First-principles data

| compound | space group | functional | remark | energy of mixing from Mg3ZnO4 and Ge3ZnO4 in the Cmmm structure [meV/atom] |
|---|---|---|---|---|
| Ge1 Mg2 O4 Zn1 | P2/m | RPBE | doubtful: it includes the strain energy of another functional's geometry | 54.33 |